DFT results

| Formula | Space group | Functional | Mean distance from Sb to its 6 nearest neighbours [Å] |
|---|---|---|---|
| Bi$_2$La$_8$SbAs$_3$Te$_2$ | P$\bar{1}$, triclinic | r²SCAN | 3.185 |